DFT results

* Hf2WNb2N5 in Immm: LAK (remark: doubtful: it includes the strain energy of another functional's geometry) heat of formation -1.05 eV/atom
* CdZn6O7 in Imm2: GGA-PBEsol heat of formation -1.41 eV/atom
* NbTiCN in Cm: optB86b-vdW (remark: doubtful: it includes the strain energy of another functional's geometry) heat of formation -1.25 eV/atom
* CsAg2In2As3 in P-4m2: SevenNet-0 (machine-learned potential) heat of formation -0.19 eV/atom
* CdZnS2 in P3m1: LDA heat of formation -0.77 eV/atom
* InAlSe3 in P63/mmc: PBE+D3(BJ) heat of formation -0.55 eV/atom
* HfSnO4 in Pmmm: GGA-PBEsol heat of formation -2.70 eV/atom
* Fe7CoCr4O16 in P-4m2: PBE+U heat of formation -1.92 eV/atom
* Cd5HgZn2Se8 in P3m1: PBE+D3(BJ) (remark: doubtful: it includes the strain energy of another functional's geometry) heat of formation -0.49 eV/atom
* MoV3Se8 in C2/m: rev-vdW-DF2 (remark: doubtful: it includes the strain energy of another functional's geometry) heat of formation -0.55 eV/atom
* Hf3Se4Te2 in P3m1: optB88-vdW heat of formation -1.23 eV/atom
* GeBi3SbSe7 in P3m1: rVV10 heat of formation -0.33 eV/atom
* In4Sb3P in P-43m: revTPSS (remark: doubtful: it includes the strain energy of another functional's geometry) heat of formation -0.03 eV/atom
* Sn3S2Se4 in Cm: LDA (remark: doubtful: it includes the strain energy of another functional's geometry) heat of formation -0.38 eV/atom
* GeSiC2 in P3m1: SevenNet-l3i5 (machine-learned potential) heat of formation 0.08 eV/atom
* GaBP2 in P3m1: r²SCAN heat of formation -0.22 eV/atom
* Al2GaBNSb3 in Amm2: SevenNet-0 (machine-learned potential) heat of formation -0.04 eV/atom
* cubic K2SnCl6 in Fm-3m: GGA-PBEsol heat of formation -1.54 eV/atom [experimental value: formation enthalpy -362.9 kcal/mol (single crystal)]
* CdZn3Se2Te2 in Pm: r²SCAN heat of formation -0.66 eV/atom
* K2NiF4-type Ba2RuO4 in I4/mmm: SevenNet-0 (machine-learned potential) heat of formation -2.06 eV/atom
* YSc2AlN4 in P2: PET-OMAD-S+D3(BJ) (machine-learned potential) heat of formation -1.82 eV/atom
* Ga6PAs3Sb2 in P3m1: MACE-MPA-0 (machine-learned potential) heat of formation -0.04 eV/atom
* CuSbS2 in R3m: PET-OMat-S (machine-learned potential) heat of formation -0.03 eV/atom [experimental value: CuSbS2 (Pnma): formation enthalpy -119 kJ/mol (298 K, EMF)]
* Nb3MoN4 in Pm-3m: revPBE (remark: doubtful: it includes the strain energy of another functional's geometry) heat of formation -0.62 eV/atom